Computed values

At the r²SCAN level, actinium phosphide (P6₃/mmc) shows a calculated density of 6.75 g/cm3 and a cohesive energy of 5.10 eV per atom.